Computed values

HSE06 (relaxed in HSE06) gives interstitial hydrogen in amorphous indium gallium zinc oxide (In:Ga:Zn = 5:1:6) (structure 1, 162 atoms per cell, EF = EC, μ = ½E(H2)) (remark: a learned potential made the glass; not checked against measurements; the trap may ionise in a larger cell; includes a lasting rearrangement of the glass) an E_form at the most stable site (OH beside 2 trapped e⁻, q = -1) of 0.42 eV.